Calculated properties

mercury indium telluride (Hg2In2Te) (R-3m), (01-12)-oriented surface by r2SCAN+rVV10 => work function φ 4.15 eV
calcium rhodium silicide (CaRhSi2) (Cmcm), (001)-oriented surface by r²SCAN => work function φ 3.98 eV
Zr3GeSi (Cmmm), (110)-oriented surface by r²SCAN => work function φ 3.69 eV
intermetallic Sr3Mg7Ga4 (C2/m), (001)-oriented surface by r²SCAN => work function φ 3.30 eV
zirconium nickel silicide (Zr2NiSi) (P21/m), (20-1)-oriented surface, spin polarisation off by r²SCAN => work function φ 3.69 eV
intermetallic Sc2Co3Ga5 (Ibam), (110)-oriented surface by r²SCAN => work function φ 4.11 eV
niobium osmium boride (Nb2OsB2) (P4/mnc), (101)-oriented surface by r²SCAN => work function φ 4.46 eV
dysprosium nickel silicide (DyNi4Si) (Cmmm), (041)-oriented surface, spin polarisation off by r²SCAN => work function φ 3.97 eV
NP-LaPdSn, (101)-oriented surface by PBEsol => work function φ 2.88 eV
intermetallic RuCu2Ga7 (P4/mnc), (101)-oriented surface by r²SCAN => work function φ 4.19 eV
scandium silicide (Sc2Si3) (Fdd2), (120)-oriented surface by r²SCAN => work function φ 4.10 eV
intermetallic Rh2TaGa (I4/mmm), (213)-oriented surface by r²SCAN => work function φ 4.61 eV
titanium copper silicide (Ti2CuSi4) (Cmcm), (010)-oriented surface by r²SCAN => work function φ 4.16 eV
tungsten germanide (WGe2) (Pnma), (113)-oriented surface by r²SCAN => work function φ 4.54 eV
intermetallic ZrTiCo (Pnma), (201)-oriented surface, spin polarisation off by r²SCAN => work function φ 3.32 eV
Th3OsTe2 (Pnma), (013) surface by r²SCAN => work function φ 3.22 eV
sodium gallium germanide (Na2Ga7Ge) (P-4m2), (112)-oriented surface by r²SCAN => work function φ 3.82 eV
intermetallic Ba2Ni2Cu (R-3m), (0001)-oriented surface by r2SCAN+rVV10 => work function φ 2.81 eV
calcium nickel phosphide (Ca2Ni7P4) (Pmn21), (130)-oriented surface, spin polarisation off by r²SCAN => work function φ 4.04 eV
tungsten carbide (W2C) (Pbcn), (101)-oriented surface by r²SCAN => work function φ 4.43 eV; vs expt.: W2C (phase not stated): work function = 4.58 eV (Richardson value, A = 190 A/cm2K2, thermionic emission)
intermetallic Ag6Zn7 (R-3m), (20-25)-oriented surface by r²SCAN => work function φ 4.45 eV
intermetallic TiHg (P4/mmm), (100)-oriented surface by r²SCAN => work function φ 4.13 eV
scandium zinc germanide (Sc2ZnGe2) (P4/mbm), (310)-oriented surface by r²SCAN => work function φ 3.97 eV
neodymium palladium antimonide (Nd3Pd6Sb5) (Pmmn), (010)-oriented surface by r²SCAN => work function φ 4.08 eV
Sc3RuSi3 (Pnma), (101) surface by r²SCAN => work function φ 3.58 eV
intermetallic Li2IrIn8 (P4/mmm), (101)-oriented surface by r²SCAN => work function φ 3.95 eV
V5C2 (P-1), (111) surface by r²SCAN => work function φ 3.54 eV
intermetallic SmAuGa (Pnma), (201)-oriented surface by r²SCAN => work function φ 3.44 eV
GeSb3Te6 (P21/m), (20-3)-oriented surface by r2SCAN+rVV10 => work function φ 4.92 eV
Zr10In3Sb3 (P-62m), (10-10) surface by r²SCAN => work function φ 4.19 eV
intermetallic Pr2Pt2In (P4/mbm), (211)-oriented surface by r²SCAN => work function φ 3.34 eV
intermetallic Fe5Ir (Cmmm), (100)-oriented surface by r²SCAN => work function φ 4.87 eV